Calculated properties

[the study of a defect in DD-RSH-CAM (with r2SCAN's lattice and size correction)] Mg3CdS4 in P-43m, interstitial H: acceptor charge transition level (CTL) of the defect above E_V in DD-RSH-CAM = 3.16 eV, deepest defect level from the nearest band edge (DD-RSH-CAM) = 1.56 eV, H_i donor transition level below the CBM, calculated with DD-RSH-CAM = 1.56 eV, formation energy of interstitial H⁺ with the Fermi level at the valence band maximum (DD-RSH-CAM, H₂ gas reference) = -0.97 eV
[the study of a defect in DD-RSH-CAM (with r2SCAN+rVV10's lattice and size correction)] HgPdO2 in P21/c, O vacancy: acceptor charge transition level (CTL) of the defect above E_V in DD-RSH-CAM = 2.08 eV, DD-RSH-CAM energy separation between the deepest anion vacancy level and the nearer band edge = 0.82 eV